DFT results

Q: What does PBEsol ΔSCF on r2SCAN+rVV10 geometries give for a surface Al atom (bonded to F and 4 O, and to C of the adsorbate; 1.8 Å below the adsorbate-free surface's top heavy atom) beside intact adsorbed CO on a-Al₂O₃ (7.2 F/nm²) (coverage 0.90 × 10¹⁴ cm⁻²) (remark: its lab check passed, but had no case like this; one small patch, and a learned potential made the glass; the surface is metastable, as it has a lower form)?
A: The core-level Al 2p3/2 binding-energy shift (relative to the substrate's own line) is 0.74 eV.

Q: What does HSE06 ΔSCF on r2SCAN+rVV10 geometries give for a surface Al atom (bonded to 3 N and H; 0.1 Å below the adsorbate-free surface's top heavy atom) beside reacted SiHMe3 (split into C2H7Si (on Al and N) and CH3 (on Al)) on clean AlN(101̄0) (coverage 1.08 × 10¹⁴ cm⁻²) (remark: its lab check passed, but had no case like this; other products may be lower)?
A: The core-level Al 2p3/2 binding-energy shift (relative to the substrate's own line) is 0.45 eV.